Os2Ge3 (space group Pbcn, No. 60) by r2SCAN → density of states effective mass for electrons 0.67 m0, Nc at room temperature 1.4e+19 per cm³, energy distance from the lowest conduction band to the next 0.00 eV, effective hole mass 0.50 m0, density of states effective mass of holes 0.52 m0, effective DOS Nv (T = 300 K) 9.4e+18 per cm³
Ba2CuCl6 (space group P21/c, No. 14) by r2SCAN+rVV10 → density of states effective mass for electrons 12 m0, Nc at room temperature 1.1e+21 per cm³, gap to the next-higher conduction band in the same spin channel 0.00 eV, opposite-spin CB edge relative to the overall CB minimum 4.13 eV, effective hole mass 14 m0, density of states effective mass of holes 5.9 m0
Ca2AsH (space group P4/nmm, No. 129) by r2SCAN → occupation n_4s per As atom 1.8, mean energy of the filled arsenic 4s states measured from the valence band edge -9.59 eV, occupation n_4p per As atom 5.0, mean energy of the filled arsenic 4p states measured from the valence band edge -1.42 eV, occupation n_1s per H atom 1.6, mean energy of the filled hydrogen 1s states measured from the valence band edge -4.40 eV
Fe3NiB2 (space group Fmm2, No. 42) by r2SCAN → second-order elastic constant C11 394 GPa, second-order elastic constant C12 175 GPa, second-order elastic constant C13 153 GPa, second-order elastic constant C22 462 GPa, second-order elastic constant C23 129 GPa, second-order elastic constant C33 466 GPa
Cr2PdAu6 (space group C2/m) by r2SCAN → absolute local spin moment on Cr including SOC 3.70 μB
K3LiPu2S6 (space group C2/m, No. 12) by r2SCAN+rVV10 shifted to the HSE06 gap → n∞ 2.32, high-frequency relative permittivity 5.39, optical constant n at 589 nm 2.77, zero-frequency electronic birefringence Δn(0) 0.318, birefringence at 589 nm 0.856, direct optical absorption onset E_onset at 1 μm⁻¹ 1.84 eV
CsAlCl4 (space group Pnma, No. 62) by r2SCAN+rVV10 → second-order elastic constant C44 3.9 GPa, second-order elastic constant C55 8.3 GPa, second-order elastic constant C66 2.7 GPa
C12H18N2O4 (space group P21) by r2SCAN+rVV10 → energy separation between the two highest valence bands 0.06 eV
C20H24N2O14Rb2 (space group P-1, No. 2) by r2SCAN+rVV10 → effective mass of electrons in the layer plane 4.0 m0, density of states effective mass for electrons 6.6 m0, Nc at room temperature 4.3e+20 per cm³, energy distance from the lowest conduction band to the next 1.56 eV, effective hole mass 1.8 m0, effective mass of holes within the layers 1.2 m0
Ti2S (space group Pnma) by r2SCAN → occupation n_3d per Ti atom 3.1, mean energy of the filled titanium 3d states measured from the Fermi level -2.02 eV, occupation n_3p per S atom 4.5, mean energy of the filled sulfur 3p states measured from the Fermi level -6.42 eV
ThAs2 (space group Pnma, No. 62) by r2SCAN → density of states at the Fermi energy including spin-orbit interaction 0.06 per eV per atom
TiNiIrPt (space group Pmmm) by r2SCAN → Ti atomic magnetic moment μ(Ti) -0.11 μB, Ni atomic magnetic moment μ(Ni) 0.59 μB, Ir atomic magnetic moment μ(Ir) 0.20 μB, Pt atomic magnetic moment μ(Pt) 0.13 μB
Y2RuGa3 (space group P63/mmc, No. 194) by r2SCAN → wavelength at the reflectance minimum 410 nm, reflectivity at the dip wavelength 46 %
barite-type KClO4 by r2SCAN shifted to the HSE06 gap → direct optical absorption onset E_onset at 1 μm⁻¹ 8.92 eV, calculated blueshift of the absorption onset from the bandgap 0.92 eV, direct optical absorption onset E_onset at 10 μm⁻¹ 9.28 eV, direct contribution to the absorption coefficient at 589 nm 0.00 per μm, photovoltaic efficiency limit of a 0.5 μm film from direct optical transitions 0.0 %
Pd3Cu2Sn (space group Cmmm, No. 65) by r2SCAN → free-carrier plasma energy without interband screening 5.28 eV, lowest principal unscreened plasma frequency 4.82 eV, quasi-static Q_LSPR (−ε1/ε2) at 633 nm 0.51, percentage of solar radiation absorbed by an opaque slab 34 %, visible light transmittance of a 10 nm film 31 %, hyperbolic spectral bandwidth Δ(ħω) 0.00 eV
Pr3Mn2Sb3O14 (space group R-3m, No. 166) by HSE06 (remark: 4f moments left out) → magnitude of the largest Mn magnetic moment within atomic spheres 4.28 μB
Gd4IrIn (space group F-43m, No. 216) by r2SCAN → Gd 5d projected DOS at the Fermi level (states/eV per Gd atom) 0.70, Gd 4f projected DOS at the Fermi level (states/eV per Gd atom) 0.035, Ir 5d projected DOS at the Fermi level (states/eV per Ir atom) 0.20, In 5s projected DOS at the Fermi level (states/eV per In atom) 0.027, In 5p projected DOS at the Fermi level (states/eV per In atom) 0.59
MgO6H12I8 (space group P-1, No. 2) by r2SCAN+rVV10 → average Bader volume per Mg atom 4.5 Å3, average Bader volume per O atom 18.7 Å3, average Bader volume per H atom 2.6 Å3, average Bader volume per I atom 45.5 Å3
TmNi2Si2 (space group I4/mmm, No. 139) by r2SCAN → shear modulus μ 76.6 GPa, elastic modulus 197 GPa, Poisson's ratio 0.28, mass per unit volume 7.89 g cm⁻³, bulk modulus (K) 152 GPa, universal elastic anisotropy index 0.18
CsBH4 (space group P42/nmc) by r2SCAN → density of states effective mass for electrons 1.8 m0, Nc at room temperature 6.3e+19 per cm³, energy distance from the lowest conduction band to the next 0.00 eV, effective hole mass 3.7 m0, density of states effective mass of holes 15 m0, effective DOS Nv (T = 300 K) 1.4e+21 per cm³
BaAg2Pa2O7 (space group Immm) by r2SCAN → electron effective mass along b 0.47 m0, electron m* (∥ a) 0.70 m0, c-axis electron effective mass 1.3 m0
Cs2Ba3Cu2Sb2S10 (space group C2/m, No. 12) by r2SCAN+rVV10 → second-order elastic constant C44 21.0 GPa, second-order elastic constant C55 18.6 GPa, second-order elastic constant C66 17.1 GPa, second-order elastic constant C15 -3.4 GPa, second-order elastic constant C25 -1.4 GPa, second-order elastic constant C35 -6.3 GPa
C2H5O5P (space group P212121) by r2SCAN+rVV10 shifted to the HSE06 gap → n∞ 1.60, high-frequency relative permittivity 2.55, optical constant n at 589 nm 1.61, zero-frequency electronic birefringence Δn(0) 0.136, birefringence at 589 nm 0.141, Abbe no. 72
RhIrIn4 (space group P4/mmm) by r2SCAN → heat of formation -0.33 eV/atom
V2WMn (space group F-43m, No. 216) by r2SCAN → average Bader volume per V atom 10.7 Å3, average Bader volume per W atom 18.7 Å3, average Bader volume per Mn atom 13.1 Å3
Y2Zn2In3 (space group Cmcm) by r2SCAN → CIELAB lightness 81, colour parameter a* -3, yellowness (b*) 3, colour coordinate C* (CIELAB) 4
Na2IrH5 (space group Pnma, No. 62) by r2SCAN → electron effective mass along b 0.38 m0, electron m* (∥ a) 1.2 m0, c-axis electron effective mass 4.0 m0
K3CoBr6 (space group P21/c, No. 14) by r2SCAN+U+rVV10 → mean atomic volume 31.6 Å³/atom
LiSb4F13 (space group I-4) by r2SCAN → energy above the convex hull 34 meV/atom, cohesive energy of the solid 3.82 eV/atom, mass per unit volume 4.66 g cm⁻³, heat of formation with spin-orbit effects included -2.520 eV/atom
CaEuNCl (space group R3m, No. 160) by r2SCAN → mean atomic volume 20.0 Å³/atom
ZrPd9Sn2 (space group P4/mmm), 119Sn Mössbauer spectrum by r2SCAN → Sn isomer shift relative to CaSnO3 or SnO2 1.71 mm/s, QS(Sn) -0.02 mm/s
NbFe3Al2 (space group C2/m, No. 12) by r2SCAN → electronic DOS at the Fermi energy 0.62 per eV per atom